step in which adsorbed CH3C(CH2)O and adsorbed O react to give adsorbed CH3C(CH)O and adsorbed OH on Ru(0001) by r2SCAN+rVV10//rev-vdW-DF2 (remark: not checked against measurements) → reaction energy at infinite separation of the adsorbed species 0.46 eV
W 2-atom cluster on dimerized Si(100)-(2×1) carrying a single H on every dimer atom, lowest form found, including any reaction with the surface by rev-vdW-DF2 (remark: the same calculation in r2SCAN+rVV10 missed its lab check; it reacts with the surface, and a lower structure may well be missing) → ΔE per atom relative to bulk metal 2.86 eV, energy released per atom on forming the adsorbed cluster from free gas-phase atoms (positive if exothermic) 5.87 eV
β′-NbRu, r2SCAN structure by r2SCAN + Boltzmann transport with a constant mean free path (remark: this method missed its lab check; the lattice has imaginary phonons at 295 K in one or more functionals; the mean Hall coefficient's sign depends on the scattering that is assumed) → low-field Hall coefficient R_0 for H ∥ a at T = 295 K -0.423 ×10⁻¹⁰ m³/C, ordinary Hall coefficient R_0 in the low-field limit (T = 295 K, H ∥ c, negative for electrons) -0.551 ×10⁻¹⁰ m³/C, ordinary Hall coefficient R_0 in the weak-field limit at 295 K, averaged over directions (negative for electron-like carriers) -0.465 ×10⁻¹⁰ m³/C
non-crystalline In–Ga–Zn oxide with [In]:[Ga]:[Zn] = 2:2:1, Zn atom (bonded to 4 O at 1.92 to 2.07 Å), defect-free, quenched sample 1 by HSE06 on r2SCAN geometries (remark: such values missed their lab check; a learned potential made the glass) → C_Q(⁶⁷Zn) 18.9 MHz
V_O near the Al2O3/4H-SiC(0001) interface, 2.9 Å into the amorphous Al2O3 from interface 1, the Si face, (0001), of 4H-SiC against Al2O3, at a site bonded to 3 Al by DFT (r2SCAN) (remark: one site in one model; a metastable level in HSE06; includes a wider rearrangement of the stack; not converged with the cell's size; a lower structure may be missing; the same calculation in HSE06 missed its lab check) → defect level (+2/+1) above E_V of 4H-SiC 2.08 eV
cyclo[CH2CH2CHCHCH](ad) → HCp(ad) + H(ad) on RuAl(100) (Al-terminated) by RPBE//rev-vdW-DF2 (remark: not checked against measurements) → reaction energy at infinite separation of the adsorbed species 0.12 eV
monoclinic HfO2 [P21/c], Ba_Hf–N_O complex, charge +2, at a 3-fold site of O, C1 symmetry, local vibrational mode: the 2nd highest of 2, an asymmetric O-N-O stretch by HSE06 at r2SCAN's lattice (remark: its lab check passed, but had no case like this) → harmonic frequency 1001 1/cm
third transition state in the aqueous cleavage of the Si-O bond of Si(OH)F2-OSi(OH)3 (a cluster model of SiO2) by F⁻, 3 further explicit waters, etchant at 1 mol/L, associative path; at this point: Si-O breaks and 3 H transfers by B3LYP-D4/C-PCM → interatomic distance r(Si-O) for the bond to the departing group 1.824 Å, imag. freq. (abs. value) 484 1/cm